Within DFT-r2SCAN, the 193Ir Mössbauer spectrum of Mg8Ni2Ir [C2/m] is found to have a Mössbauer quadrupole splitting of iridium of -1.30 mm/s, an EFG tensor eigenvalue Vzz for Ir of -8.17 ×10²¹ V/m² and a ηQ(Ir) of 0.47. Within DFT-r2SCAN, the Mössbauer hyperfine parameters of 193Ir in Ca2Ni2Ir [#15] is found to have a Mössbauer quadrupole splitting of iridium of -1.61 mm/s, an EFG tensor eigenvalue Vzz for Ir of -10.3 ×10²¹ V/m² and a ηQ(Ir) of 0.36. Within DFT-r2SCAN, the Mössbauer hyperfine parameters of 197Au in Ta2AuAl [#47] is found to have a Mössbauer quadrupole splitting of gold of -2.25 mm/s, an EFG tensor eigenvalue Vzz for Au of -20.0 ×10²¹ V/m² and a ηQ(Au) of 0.61. Within r2SCAN+rVV10, the Mössbauer hyperfine parameters of 197Au in Cs6AgAu2I3 [#12] is found to have a Mössbauer quadrupole splitting of gold of -0.05 mm/s, an EFG tensor eigenvalue Vzz for Au of -0.48 ×10²¹ V/m² and a ηQ(Au) of 0.03.